Calculated properties

At the B2GP-PLYP-D3(BJ)//ωB97X-D3(BJ) level, gaseous TiCl3(NC4H8) (name: trichloro(pyrrolidino)titanium) (remark: not checked against measurements; the ion is at best metastable) shows an adiabatic ionization energy (AIE) of 8.51 eV. At the HSE06-D3(BJ)//r²SCAN+rVV10 level, the etch step (*Si)2(*SiCl)Si• + CH3Cl(g) → (*Si)2(*SiCl)SiCl + CH3(g) (the dangling bond taking Cl from CH3Cl) on Si(100)-(2×1):Cl with one Cl on each dimer atom (in-plane supercell area: 1.18 nm2) (remark: not checked against measurements) shows an E_ads before reaction (negative = bound) of -0.31 eV, an energy change of reaction, separated reactants to products after desorption of -0.42 eV, a ΔE_rxn (separated reactants → adsorbed products, before desorption) of -0.55 eV and a desorption energy of the volatile product of 0.12 eV. At the rev-vdW-DF2 level, the CO* adlayer on Mo–Si-terminated tetragonal MoSi2(110) (periodic surface cell of 1.25 square nanometres) (remark: not checked against measurements) shows a coverage-averaged adsorption energy at 0.8/nm², per adsorbate, negative when stable of -2.03 eV, a coverage-averaged adsorption energy at 2.4/nm², per adsorbate, negative when stable of -2.04 eV, a coverage-averaged adsorption energy at 5.6/nm², per adsorbate, negative when stable of -2.08 eV, a coverage-averaged adsorption energy at 6.4/nm², per adsorbate, negative when stable of -1.89 eV, a coverage-averaged adsorption energy at 8.0/nm², per adsorbate, negative when stable of -1.59 eV and a coverage-averaged adsorption energy at 11.2/nm², per adsorbate, negative when stable of -1.19 eV. According to LAK on r²SCAN geometries, a Zn atom (bonded to 4 O; 3.66 Å from the defect) at an O vacancy holding two H (charge +2; as one H on metal and a hydroxyl; the missing O was bonded to 1 In, 1 Ga and 2 Zn; nearest metals In at 1.8 Å, Zn at 2.0 Å, Zn at 2.2 Å, Ga at 2.4 Å and Zn at 3.6 Å) in amorphous mixed oxide of indium, gallium and zinc in the atomic proportions 2:1:1 (remark: such values missed their lab check; a learned potential made the glass; the sign means little, as η is near 1) has a ⁶⁷Zn quadrupolar coupling constant C_Q of 15.4 MHz. According to HSE06 ΔSCF on r²SCAN geometries, an In atom (with a share of the trapped electrons; neighbours O at 2.12, 2.15 and 2.16 Å; nearest metal In at 2.87 Å; 1.53 Å from the defect) at an O vacancy (charge 0; the missing O was bonded to 3 In; nearest metals In at 1.5 Å, In at 1.9 Å, In at 2.6 Å, In at 3.0 Å and In at 3.5 Å) in amorphous mixed oxide of indium, gallium and zinc in the atomic proportions 10:1:1 (remark: not checked against measurements; a learned potential made the glass) has an In 3d XPS binding energy shift vs. the mean over In atoms in the defect-free film of 0.20 eV. At the r²SCAN+rVV10 level, the reaction MoOCl4* + H2 → MoHCl4(OH)* on amorphous Al2O3 with 7.2 OH per nm², carrying the product of MoCl5 → MoCl4* + Cl* (with one of the surface's O pulled off it and onto the Mo in the product's settled form, so that the unit has no bond to the surface) (1.11 nm² periodic slab model) (remark: not checked against measurements; one patch of a glass that a learned potential made; the precursor's own reaction is doubtful; the slab has a lower form) shows an ETS − EIS, with the adsorbed state as initial state (IS) of 1.94 eV, a ΔE‡ relative to the separated reactants of 1.88 eV and a reaction energy with the products still adsorbed and the surface annealed, referenced to the separated reactants of 0.98 eV. According to rev-vdW-DF2 on r²SCAN+rVV10 geometries, the reaction Si-C + H2 → Si-H + H-C of one molecule with one Si-C bond in amorphous SiOCN (hydrogen content 11 at.%, cell composition Si40O40N18C10H14) (at the bond giving the lowest saddle point located) (remark: barely checked against measurements; the glass is a bond-switching model; probably about 0.2 eV too low, to judge by coupled cluster on molecules) has a ΔE‡ relative to the molecule's lowest minimum beside the bond of 1.95 eV. At the r²SCAN+rVV10 level, one triplet O2 molecule in hydrogenated amorphous silicon, with 10% H (modelled as H12Si108) (at one cell's lowest site, centred 2.8 Å from the nearest atom of the undisturbed glass, closest contact O to Si 2.49 Å, at rest) (remark: a learned potential made the glass; the search can miss sites where the gas takes an electron or reacts; for the intact gas, which may also react with the glass; the gas is partly an ion, which semilocal DFT favours; some of the gas's spin passes to the glass) shows a net charge of the molecule from Bader analysis of -0.54 e, a ratio of the molecule's spin magnetic moment to its gas-phase value of 0.71, a molecular bond distance d_mol of 1.284 Å, a maximum host-atom displacement of 0.10 Å and a strain energy of the glass network of 0.03 eV. At the PBEsol + Boltzmann transport with a constant mean free path level, Al3Pd2Ca (P6/mmm) (relaxed using the r2SCAN functional) (remark: the same calculation in r2SCAN missed its lab check; a component's sign depends on the scattering that is assumed) shows an ordinary low-field Hall coefficient RH for B ∥ a at 295 K (negative for electrons) of 1.50 ×10⁻¹⁰ m³/C, an ordinary weak-field Hall coefficient at 295 K with the field along the c axis (negative for electron-like carriers) of -4.91 ×10⁻¹⁰ m³/C and a low-field ordinary Hall constant at 295 K, averaged over field directions (positive if hole-like) of -0.636 ×10⁻¹⁰ m³/C. According to r²SCAN+rVV10, individual K atom on a free-standing 1H-WSe2 membrane with a single-atom W vacancy (binding site reached from above the sheet) (remark: this method missed its lab check) has a z − z_mid, with z_mid the mid-plane of the sheet of 4.07 Å. At the optB88-vdW//r²SCAN+rVV10 level, Ge2H6 adsorbed on Si0.5Ge0.5(100)-(2×1), with one Cl on each dimer atom (1.22 nm² cell) (remark: not checked against measurements; a lower, reacted state exists; one random arrangement of the alloy) shows a non-dissociative adsorption energy (negative if bound) of -0.34 eV. At the r²SCAN+rVV10 level, the etch step *Al + *NH + HCl(g) + H2O(g) → *Al-Cl + *NH-H + H2O(g) (HCl splitting its H-Cl bond over Al and NH, with H2O as the proton's relay) on AlN(10-10) with all outermost Al and N atoms singly capped by F and H respectively (lateral cell size: 0.93 nm²) shows a highest occupied eigenvalue of the reacted slab, referenced to the vacuum level, with no gas-phase products present of -8.75 eV, a slab LUMO energy vs. vacuum after reaction, with any gas-phase product removed of -3.49 eV and a change in perpendicular dipole moment per cell from the starting surface to the end of the step (positive towards the vacuum, any evolved gas removed) of -0.10 e Å. At the r²SCAN-D4/SMD//B3LYP-D4 with no outer waters level, the aqueous conversion of [MgCl(OH)(H2O)4] (octahedral, singlet) to [MgCl(OH)(H2O)2] (tetrahedral, singlet) (balanced by liquid water) (remark: not checked against measurements) shows a ΔG° at 25 °C of 8.1 kJ/mol. According to r²SCAN+rVV10, AlMe2Cl adsorbed on GaN(0001), with three F for every four top Ga atoms (coverage 0.95 per nm², reacted: split into AlC2H6 (on F and Ga) and Cl (on Ga), 1 Al-Cl bond opened) (remark: not checked against measurements; the slab has an unscreened polarization field; counts from the monomer, though the vapour can be largely dimers; other products may be lower) has an E_ads for reactive adsorption from the gas phase (negative if exothermic) of -4.03 eV. At the r2SCAN meta-GGA level, an H atom (neighbours Zn at 1.66 Å (which has 3 O), Ga at 1.69 Å (3 O); nearest O at 2.58 and 2.79 Å) at an O vacancy holding one H (charge 0; as H on metal; the missing O was bonded to 2 Ga and 1 Zn; nearest metals Ga at 1.7 Å, Ga at 1.8 Å, Zn at 2.0 Å, Ga at 3.5 Å and Zn at 3.6 Å) in amorphous mixed oxide of indium, gallium and zinc in the atomic proportions 1:3:2 (remark: a learned potential made the glass; this form is never the stable one in HSE06) shows a local s spin magnetization inside the PAW sphere of 0.051 electrons. According to harmonic transition-state theory on r²SCAN+rVV10//rev-vdW-DF2, the surface reaction RhCl3(ads) + B(ads) → RhCl2(ads) + BCl(ads) on Rh(111) (remark: the same calculation in rev-vdW-DF2 missed its lab check on barriers; the slab's lower magnetic state isn't used) has a log10 of the forward reaction rate per site in s⁻¹ at unit coverages and 200 °C of 7.3, a log10 of the forward reaction rate per site in s⁻¹ at unit coverages and 300 °C of 8.2, a log10 of the forward reaction rate per site in s⁻¹ at unit coverages and 400 °C of 8.8 and a log10 of the backward rate constant in site⁻¹ s⁻¹ at 300 °C and unit coverages of 4.3.